Computed values

Crystal & Space group & Case & Functional & Remark & Result & experiment \\
\hline
GaAlAsSb & R3m & - & PBE0@PBE & - & computed E$_{gap}$ 1.6 eV & - \\
Al$_{3}$CoCuRu & Amm2, No. 38 & - & PET-OMat-S (machine-learned potential) & - & lowest zone-centre optic mode frequency (negative when imaginary) 121.8 cm-1 & - \\
MgSiO3 & P-1 & Li substituting for Mg, 1 in 6 & vdW-DF-C09 & - & net spin magnetization integrated over the cell 0.995 μ_B; largest local magnetic moment (spin contribution) 0.181 μ_B & - \\
ScYAlN3 & P3m1 & - & MACE-MPA-0 (machine-learned potential) & - & mean atomic volume 12 A^3/atom & - \\
AgAlCo & I4mm, No. 107 & - & DFT (r2SCAN) & - & average DOS within approximately ±0.2 eV of the Fermi level 0.435 states/eV per atom; average Fermi velocity 4.752 10⁵ m/s & - \\
CP$_{4}$Ti$_{5}$ & C2/m, No. 12 & neutral titanium vacancy defect (site 3 of 3), 30 atoms per supercell & optB88-vdW & - & average DOS within approximately ±0.4 eV of the Fermi level 0.474 states/eV per atom & - \\
AlHf & P-6m2, No. 187 & - & DFT (PBE) & - & computed E$_{gap}$ 0.0 eV & - \\
rock-salt NaCl & Fm-3m & (110) surface, 9.9 Å film & WC & - & computed direct band gap 4.305 eV & bulk NaCl (rock-salt, Fm-3m): band gap 8.5 eV (approximate) \\
AsGaInP & R3m, No. 160 & sulfur replacing phosphorus, 1/7 substitution & DFT (PBE) & - & computed HOMO-LUMO gap 0.000 eV & - \\
S$_{2}$Se$_{2}$SnTi & Pm, No. 6 & 2D form, 2 monolayers & PBE+rVV10L & doubtful & work function φ 5.8 eV & - \\
Al$_{4}$As$_{3}$Ga$_{4}$Sb$_{5}$ & P1, No. 1 & tellurium replacing antimony (site 5 of 5), 1/10 substitution & DFT (PBE) & - & computed HOMO-LUMO gap 0.000 eV & - \\
Ca$_{2}$O$_{6}$TiZr & C2/m, No. 12 & - & DFT (PBE) & doubtful & harmonic average of the effective mass of holes over crystal directions 2.192 mₑ & - \\
Al$_{6}$As$_{3}$P$_{2}$Sb & Cm, No. 8 & - & B3LYP & - & computed E$_{gap}$ 2.5 eV & - \\
HfSi$_{4}$Ti$_{3}$ & Pm, No. 6 & zirconium replacing hafnium, 1/4 substitution & DFT (PBE) & - & average DOS within approximately ±0.4 eV of the Fermi level 0.401 states/eV per atom & - \\
HfZr2S6 & P-3m1 & (11-20) surface, 7.0 Å film & DFT-LDA & - & surface energy σ 0.5 J/m² & - \\
HfO$_{4}$Zr(010) surface & Pmmn, No. 59 & film thickness 5.4 Å & DFT (PBEsol) & - & electron affinity (EA) 2.2 eV & - \\
Al$_{2}$CoCu & Cmme, No. 67 & - & DFT-LDA & - & average DOS within approximately ±0.2 eV of the Fermi level 0.119 states/eV per atom & - \\
monoclinic InGaO3 & C2/m & (100) surface, 12.9 Å film & SevenNet-0 (machine-learned potential) & - & surface energy σ 0.4 J/m² & - \\
Cl$_{2}$P$_{2}$TiZr & - & bismuth replacing titanium in a sheet, 1/6 substitution & DFT (r2SCAN) & doubtful & ionization energy 5.9 eV & - \\
Sc2InN3 & - & (001) film, about 10 Å thick ({110} on the underlying cubic axes) & DFT (r2SCAN) & - & computed direct band gap 0.960 eV & - \\
CdCl$_{8}$Li$_{4}$Zn & F-43m, No. 216 & - & DFT (PBEsol) & - & arithmetic mean of the Voigt and Reuss shear moduli 12.79 GPa; Hill Young's modulus E$_{H}$ 34.20 GPa; highest phonon frequency at q = 0 for the cell used in the calculation 369.4 cm-1; alloy formation enthalpy from the I41/amd parent compounds Li$_{2}$ZnCl$_{4}$ and Li$_{2}$CdCl$_{4}$ 3.748 meV atom⁻¹; isotropic Poisson ratio (VRH) 0.337; polycrystalline longitudinal sound velocity 4.258 km/s & - \\
Al$_{4}$AsP$_{3}$ & R3m, No. 160 & germanium replacing phosphorus (site 2 of 3), 1/12 substitution & DFT (r2SCAN) & doubtful: the moment doesn't fit the electron count, so bands are partly filled on this k-mesh & net spin magnetization integrated over the cell 0.781 μ_B; largest local magnetic moment (spin contribution) 0.194 μ_B & - \\
CrO$_{4}$Ti(100) surface & Cmmm, No. 65 & film thickness 9.6 Å & DFT (PBEsol) & - & computed E$_{gap}$ 0.0 eV & - \\
CHfMoN(11-20) surface & P3m1, No. 156 & film thickness 8.8 Å & DFT (PBE) & doubtful: it includes the strain energy of another functional's geometry & surface energy σ 2.7 J/m² & - \\